First-principles data

According to rev-vdW-DF2, the band of the bend of OH bonded to Si (mixed with the Si-O stretch of OH bonded to Si; motion of the slab's own bonds; the lower in wavenumber of 2 such; one mode per cell) at the reacting site before the step O-SiMe3* + ZrCl4 → O-ZrCl3* + SiMe3Cl (earlier: SiMe3(NMe2) binds at O-H and loses NMe2 as HNMe2) on (101) surface of α-cristobalite SiO2 with 4.9 Q³ silanols/nm² (1.6 nm² cell) (remark: not checked against measurements) has an infrared intensity (per cell, field normal to the surface) of 0.5 km/mol.